Calculated properties

Formula; System; Method; Mean bond length from Si to the ligand's O on N [Å]; Mean bond length from Si to the ligand's carbonyl O [Å]; Mean Si–OH bond distance [Å]; nHB donated to outer-shell waters; Number of hydrogen bonds accepted from outer-sphere water molecules
aqueous [Si(C2H4NO2)(OH)3]; "trigonal bipyramidal, singlet, ligand bound by 1 O on N and 1 carbonyl O, protonated at amide N; ligand, in any protonation state: acetohydroxamate"; B3LYP-D4/C-PCM with 12 explicit outer waters; 1.726; 1.964; 1.671; 3; 4